Computed values

Calculations on a (110)-oriented surface of elpasolite-type AlNaCs2F6 (9.1 Å thick) with PBEsol+D3 yield a valence band maximum below the vacuum level of 6.84 eV.

With HSE06, we obtain for the (010) surface of Zr2PtGe (P21/m) (7.8 Å film) a calculated electronic band gap of 0.00 eV.

With HSE06, we obtain for triclinic CuCaBaO3 (P-1, no. 2) a density of states N(E) averaged over approximately E_F ± 0.4 eV of 0.087 states/eV per atom.

With LDA, we obtain for the (001) surface of Rb2TiBr4I2 (C2/m) (12.4 Å film) a valence band maximum below the vacuum level of 6.03 eV.